rock-salt CdS (Fm-3m), In on Cd's site by DFT-HSE06 → transition level above valence band (+1/0) 1.24 eV, transition level below conduction band (+1/0) 0.00 eV [experiment: CdS (P63mc): defect level below the conduction band = 0.03 eV (for In, donor)]
Mg2B2O5 (P-1), interstitial H by r²SCAN with HSE06 band edges → transition level above valence band (+1/-1) 4.28 eV, transition level below conduction band (+1/-1) 2.90 eV
tetragonal SrTe3O8 (P42/m), tellurium vacancy, site 4j at 0.44 0.22 0 by r²SCAN with HSE06 band edges (remark: further charges may be stable) → transition level above valence band (-1/-2) 1.14 eV, transition level below conduction band (-1/-2) 2.58 eV, transition level above valence band (-2/-3) 1.69 eV, transition level below conduction band (-2/-3) 2.04 eV, transition level above valence band (-3/-4) 1.78 eV, transition level below conduction band (-3/-4) 1.94 eV
orthorhombic GaCd2AgS4 (Pmn21), antisite silver on the cadmium sublattice by DFT-HSE06 → transition level above valence band (0/-1) 0.49 eV, transition level below conduction band (0/-1) 1.73 eV